Calculated properties

formula & space group & functional & electron effective mass [m_e] \\
\hline
K$_3$Tl$_2$AuO$_2$Te & P$\bar{4}$m2 & TM & 0.78 \\